Computed values

Crystal	Space group	System	Theory	Remark	E<sub>f</sub> [eV]
rhombohedral Mg<sub>2</sub>HfSnO<sub>6</sub>	No. 146	neutral point defect Va<sub>Mg</sub> (site 2 of 2), relative to the pure elements, supercell of 40 atoms	HSE	-	9.64
cubic MgIrRhAl	No. 216	neutral point defect Ir<sub>Mg</sub>, relative to the pure elements, supercell of 32 atoms	HSE	doubtful: it includes the strain energy of another functional's geometry	2.08